Calculated properties

the third transition state in the aqueous cleavage of the V-O bond of VO(OH)2-OVO(OH)2 (a cluster model of V2O5) by HF2⁻, 3 further explicit waters, etchant at 1 mol/L, a path on which the metal first binds the new group; at this point: H transfer / B3LYP-D4/C-PCM / V–O distance to the leaving group: 2.119 Å / imaginary-mode frequency νi (magnitude): 747 cm-1